Computed values

## CuGe2As3 (100) [Imm2, No. 44], 7.9 Å thick layer
LDA results
remark: doubtful: it includes the strain energy of another functional's geometry
surface energy: 0.81 J m-2

## InAl3P3As [Pmm2, No. 25], neutral vacant phosphorus site (Va(P)) (site 3 of 3), 64-atom host supercell
Hartree-Fock results
remark: doubtful
theoretical largest gap near EF: 5.055 eV
theoretical E_gap (HOMO-LUMO): 5.055 eV